First-principles data

Cu4RhCa (F-43m), neutral Rh vacancy defect (Vac_Rh), cell size N_atoms = 24 by vdW-DF3-opt1 => density of states within about 0.4 eV of the Fermi level 0.414 states/eV per atom
cubic perovskite NbBaO3 (Pm-3m), Ge substitutional on Nb (Ge_Nb), Ge doping level: 25% by OFR2 => density of states within about 0.4 eV of the Fermi level 0.299 states/eV per atom
Ru4NbY3 (P4/mmm), neutral Y vacancy defect (Vac_Y) (14-fold site), cell size N_atoms = 32 by hybrid DFT (HSE06) => density of states within about 0.4 eV of the Fermi level 0.414 states/eV per atom
MgZrRhCu (F-43m), Hf substituting for Zr, 1 in 8 by DFT-PBEsol => density of states within about 0.4 eV of the Fermi level 0.705 states/eV per atom
AuPd14Zr (P4/mmm), neutral O interstitial (O_i), cell size N_atoms = 32 by DFT-PBEsol => density of states within about 0.4 eV of the Fermi level 1.158 states/eV per atom
ZnRhIrSi (F-43m) by DFT (LDA) => density of states within about 0.4 eV of the Fermi level 0.457 states/eV per atom
Ti4TaNb3Te4 (I4mm) by TM => density of states within about 0.4 eV of the Fermi level 0.738 states/eV per atom
ordered Sn0.6Ge0.4 (I-4m2), neutral Ge on the Sn site (Ge_Sn) (site 2 of 3), cell size N_atoms = 30 by DFT (LDA) => density of states within about 0.4 eV of the Fermi level 0.093 states/eV per atom
W3V2CN4 (P3m1), neutral C vacancy defect (Va_C), cell size N_atoms = 40 by HISS (remark: doubtful: the average over energy may be far from the value at the Fermi level itself, and can even change the other way) => density of states within about 0.4 eV of the Fermi level 0.347 states/eV per atom
AlFe8 (I4/mmm), Co substitutional on Fe (Co_Fe) (next to 1 Al and 13 Fe), substituted fraction x = 1/24 by HSEsol => density of states within about 0.4 eV of the Fermi level 0.378 states/eV per atom, spin polarisation near the Fermi level -44.53 %, net spin moment of the cell 66.2 μB, largest spin moment on one atom 3.033 μB
Zn8NbZr2Hf (Cm), neutral Hf on the Zn site (Hf_Zn) (site 3 of 4), cell size N_atoms = 36 by DFT (r2SCAN) => density of states within about 0.4 eV of the Fermi level 0.810 states/eV per atom
Zr6HfSc (Amm2) by v2-sregTM => density of states within about 0.4 eV of the Fermi level 0.974 states/eV per atom
NiScMg (P31m), Cu substitutional on Ni (Cu_Ni) (9-fold site), substituted fraction x = 1/9 by DFT (r2SCAN) => density of states within about 0.4 eV of the Fermi level 0.798 states/eV per atom
VNb4TaC3 (P3m1), B substitutional on C (B_C) (next to 3 Nb and 3 V), substituted fraction x = 1/12 by DFT-PBEsol => density of states within about 0.4 eV of the Fermi level 0.540 states/eV per atom
Sc2ZrAlC (P4/mmm), neutral Sc vacancy, 30-atom cell by hybrid DFT (HSE06) => density of states within about 0.4 eV of the Fermi level 0.290 states/eV per atom
InNi3Mg2 (P63/mmc) by DFT-PBEsol => density of states within about 0.4 eV of the Fermi level 0.676 states/eV per atom